Calculated properties

We ran r2SCAN+rVV10 on C18H19F2FeN6O3S2 [Cc] (remark: doubtful) and found that its reciprocal of the direction-averaged inverse hole effective mass is 6.567 m₀.
When Ca2GeF8 [C2/m] is calculated with GGA-PBEsol (remark: doubtful), the reciprocal of the direction-averaged inverse hole effective mass is 2.974 m₀.
When CsPbSb [P63mc] is calculated with TPSS, the reciprocal of the direction-averaged inverse hole effective mass is 0.361 m₀.
When MgPb2ZnTe4 [P3m1] is calculated with r²SCAN, the reciprocal of the direction-averaged inverse hole effective mass is 0.476 m₀.
When Ir2SbAsS2 [P21] is calculated with r²SCAN, the reciprocal of the direction-averaged inverse hole effective mass is 0.507 m₀.
We ran r²SCAN on Zr4Fe2Pt2SbAs3 [C2] and found that its reciprocal of the direction-averaged inverse hole effective mass is 1.127 m₀.
We ran HSE06+D3 on CO2 [Pa-3] (remark: doubtful) and found that its reciprocal of the direction-averaged inverse hole effective mass is 5.147 m₀.
We ran GGA-PBEsol on a sheet of ScGeBiTe4 and found that its reciprocal of the direction-averaged inverse hole effective mass is 0.373 m₀.